With optB86b-vdW on r2SCAN geometries, we obtain for Cu impurity in hexagonal molybdenum monocarbide (MoC) in P-6m2 (rich limits set by the pure elements or spontaneous vacancies, ignoring other compounds) (remark: the same calculation in r2SCAN missed its lab check) an equilibrium activation energy of diffusion by Mo vacancies, from its most stable site (Mo-rich) of 8.43 eV, an equilibrium activation energy of diffusion by C vacancies, from its most stable site (Mo-rich) of 4.14 eV, an equilibrium activation energy of diffusion by Mo vacancies, from its most stable site (C-rich) of 7.98 eV and an equilibrium activation energy of diffusion by C vacancies, from its most stable site (C-rich) of 5.49 eV.
Calculations on Ti impurity in orthorhombic molybdenum mononitride (MoN) in Pnma (rich limits set by the pure elements or spontaneous vacancies, ignoring other compounds) with DFT-r2SCAN (remark: this method missed its lab check; the perfect host can distort, which makes this less sure; this route is in doubt) yield an equilibrium activation energy of diffusion by Mo vacancies, from its most stable site (Mo-rich) of 3.60 eV and an equilibrium activation energy of diffusion by Mo vacancies, from its most stable site (N-rich) of 2.57 eV.
With RPBE on r2SCAN geometries, we obtain for dissolved Ni in MoSi2 in I4/mmm (rich limits set by the pure elements or spontaneous vacancies, ignoring other compounds) (remark: the same calculation in r2SCAN missed its lab check; may not be converged with the cell's size; this route is in doubt) an equilibrium activation energy of diffusion by Mo vacancies, from its most stable site (Mo-rich) of 10.35 eV, an equilibrium activation energy of diffusion by Si vacancies, from its most stable site (Mo-rich) of 2.21 eV, an equilibrium activation energy of diffusion by Mo vacancies, from its most stable site (Si-rich) of 7.67 eV and an equilibrium activation energy of diffusion by Si vacancies, from its most stable site (Si-rich) of 3.67 eV.
Calculations on Ta impurity in tetragonal dimolybdenum nitride (Mo2N) in I41/amd (rich limits set by the pure elements or spontaneous vacancies, ignoring other compounds) with optB86b-vdW on r2SCAN geometries (remark: the same calculation in r2SCAN missed its lab check; the host's order may not be its lowest; the perfect host can distort, which makes this less sure; this route is in doubt) yield an equilibrium activation energy of diffusion by Mo vacancies, from its most stable site (Mo-rich) of 2.96 eV and an equilibrium activation energy of diffusion by Mo vacancies, from its most stable site (N-rich) of 2.70 eV.
With RPBE on r2SCAN geometries, we obtain for Co impurity in hexagonal molybdenum phosphide (MoP) in P-6m2 (rich limits set by the pure elements or spontaneous vacancies, ignoring other compounds) (remark: the same calculation in r2SCAN missed its lab check) an equilibrium activation energy of diffusion by Mo vacancies, from its most stable site (Mo-rich) of 5.59 eV and an equilibrium activation energy of diffusion by Mo vacancies, from its most stable site (P-rich) of 4.33 eV.